Calculated properties

r²SCAN predicts that the (11-20) surface of RuCoCu2 (P3m1) (7.7 Å film) has a density of states within about 0.2 eV of the Fermi energy of 0.699 states/eV per atom, a near-E$_F$ spin polarization of -8.06 % and a maximum site-projected spin moment of 2.070 Bohr magnetons.
GGA-PBE predicts that the orthorhombic Zr$_2$HfCN$_2$ (010) surface (Immm, No. 71) (4.6 Å thick) has a density of states within about 0.2 eV of the Fermi energy of 0.450 states/eV per atom.
GGA-PBE predicts that a (110) film of Li (≈7-Å-thick layer) has a density of states within about 0.2 eV of the Fermi energy of 0.528 states/eV per atom.
GGA-PBEsol predicts that the (110) surface of Hf3C2N (I4/mmm) (6.9 Å film) has a density of states within about 0.2 eV of the Fermi energy of 0.216 states/eV per atom.
GGA-PBE gives the C54 TiSi$_2$ (001) surface (6.4 Å thick) a density of states within about 0.2 eV of the Fermi energy of 0.882 states/eV per atom.
LDA gives the rhombohedral Ti$_2$CO (11$\bar{2}$0) surface (R$\bar{3}$m, No. 166) (9.0 Å thick) a density of states within about 0.2 eV of the Fermi energy of 0.339 states/eV per atom.
r²SCAN predicts that D022 Pd$_3$Nb has a density of states within about 0.2 eV of the Fermi energy of 0.467 states/eV per atom and a mean magnitude of the group velocity on the Fermi surface of 4.667 10⁵ m/s.
r²SCAN gives the monoclinic AlCo (001) surface (C2/m, No. 12) (15.5 Å thick) a density of states within about 0.2 eV of the Fermi energy of 0.551 states/eV per atom, a near-E$_F$ spin polarization of -22.07 % and a maximum site-projected spin moment of 1.449 Bohr magnetons.
LDA predicts that the monoclinic WNbCN (010) surface (Cm, No. 8) (5.8 Å thick) has a density of states within about 0.2 eV of the Fermi energy of 0.650 states/eV per atom.
GGA-PBEsol gives the hexagonal Co$_3$Si (0001) surface (P6$_3$/mmc, No. 194) (3.9 Å thick) a density of states within about 0.2 eV of the Fermi energy of 1.225 states/eV per atom, a near-E$_F$ spin polarization of -76.69 % and a maximum site-projected spin moment of 1.416 Bohr magnetons.
GGA-PBEsol predicts that a (110) film of InTe (around 13 angstroms thick, outermost indium swapped out for gallium) has a density of states within about 0.2 eV of the Fermi energy of 0.461 states/eV per atom.
GGA-PBEsol predicts that L10 NiPd (P4/mmm, No. 123) has a density of states within about 0.2 eV of the Fermi energy of 1.605 states/eV per atom, a mean magnitude of the group velocity on the Fermi surface of 2.848 10⁵ m/s, a near-E$_F$ spin polarization of -74.95 % and a maximum site-projected spin moment of 0.810 Bohr magnetons.